Simulation summary

crystal	space group	case	theory	remark	result	experiment
Zn3SSeTe	P3m1	neutral Zn vacancy defect (Vac(Zn)) (next to 3 S and 1 Se), 36-atom supercell	DFT-r2SCAN	doubtful: the moment doesn't fit the electron count, so bands are partly filled on this k-mesh	net magnetic moment of the simulation cell (spin only) 1.189 μ_B; max. atomic spin moment ms 0.169 μ_B	-
Ti	Fm-3m	(110) surface, 8.6 Å film	DFT-r2SCAN	-	mean density of states in a window of roughly ±0.2 eV centred on EF 1.208 states/eV per atom	-
Mg4CoO5	R-3m	N incorporated on the O sublattice (N(O)) (site 1 of 3), N doping level: 6.67%	DFT-PBEsol	-	length of lattice vector a 2.969 Å; lattice constant c 36.49 Å; mean distance between the dopant and its 6 nearest neighbours 2.035 Å; relative change in volume per atom 0.343 %	-
Ba2SeSO6	Pm	-	MACE-MPA-0+D3(BJ) (machine-learned potential)	-	bulk modulus B 51 GPa	-
In4NP2As	R3m	-	PET-OMat-S+D3(BJ) (machine-learned potential)	-	Voigt–Reuss–Hill shear modulus 28.23 GPa; Young's modulus (Voigt–Reuss–Hill average) 74.23 GPa; elastic stiffness c11 106.4 GPa; elastic stiffness c12 44.45 GPa; elastic stiffness c13 41.45 GPa; elastic stiffness c33 135.9 GPa	-
AuBe	P213	(001) surface, 4.7 Å film	DFT-PBE	-	work function 3.9 eV	-
Al3InN4	P-43m	-	DFT-PBEsol	-	Voigt–Reuss–Hill shear modulus 96.29 GPa; Young's modulus (Voigt–Reuss–Hill average) 245.8 GPa; ΔH_mix relative to InN (F-43m) and AlN (F-43m) 48.86 meV atom⁻¹; Poisson's ratio (Voigt–Reuss–Hill average) 0.276; Vickers hardness (empirical model) 14.54 GPa; longitudinal sound velocity vl (polycrystalline) 8.307 km/s	-
HfMoZrTi2N5	Cm	-	r2SCAN+SOC	doubtful: it includes the strain energy of another functional's geometry	ΔH_mix relative to Hf2ZrTi2N5 (C2/m) and Mo2ZrTi2N5 (C2/m) -9.277 meV atom⁻¹	-
CsCl-type AlCo	-	-	DFT-PBEsol	-	mean density of states in a window of roughly ±0.4 eV centred on EF 0.501 states/eV per atom; Voigt–Reuss–Hill shear modulus 117.8 GPa; Young's modulus (Voigt–Reuss–Hill average) 294.2 GPa; Poisson's ratio (Voigt–Reuss–Hill average) 0.249; longitudinal sound velocity vl (polycrystalline) 7.481 km/s; S-wave velocity of the polycrystalline material 4.326 km/s	Young's modulus = 294 GPa (B2)
Mo4SOSe3Te3	Pm	-	rev-vdW-DF2	-	volumetric mass density 6.835 g/cm³; ⟨dNN⟩ 2.468 Å; length of lattice vector a 5.792 Å; b-axis lattice constant 3.298 Å; lattice constant c 13.39 Å; ∠(a, c) of the conventional cell 92.78 degrees	-
NbMoAs2	P-3m1	Ge incorporated on the As sublattice (Ge(As)) (site 2 of 2), 1 of 16 replaced	DFT-r2SCAN	-	mean density of states in a window of roughly ±0.4 eV centred on EF 0.450 states/eV per atom	-
(11-20) SnSi2Ge3 surface	P3m1	4.1 Å layer with hydrogen surface passivation	DFT-PBEsol	-	ionization energy 5.0 eV	-
(010) Si2P2O surface	Cmc2_1	thickness t = 12.7 Å	DFT-PBEsol	doubtful: it includes the strain energy of another functional's geometry	surface formation energy 0.8 J/m^2	-
Pb4Hf2ZrNbO12	I4/mmm	-	TPSS	doubtful: it includes the strain energy of another functional's geometry	ΔH_mix relative to Pb2HfNbO6 (P4/mmm) and Pb2HfZrO6 (P4/mmm) 4.399 meV atom⁻¹	-
SrSnO2	-	sheet	DFT-PBE	doubtful	ionization energy 1.2 eV	-
MoWTe2Se2	P3m1	-	rev-vdW-DF2	-	length of lattice vector a 3.418 Å; lattice constant c 13.53 Å	-